rMS-RPBEl run on Mo2Al3 in I4/mmm (remark: doubtful) finished: density of states N(E) averaged over approximately EF ± 0.2 eV = 0.497 states/eV per atom
GGA-PBEsol run on orthorhombic titanium molybdenum silicide (Ti3MoSi4) in No. 47, (001)-plane biaxial strain: +1.5% finished: density of states N(E) averaged over approximately EF ± 0.2 eV = 0.619 states/eV per atom, E(ε) − E(0) = 3.248 meV per atom, direction-averaged in-plane stress σip (positive for tension) = 2.524 GPa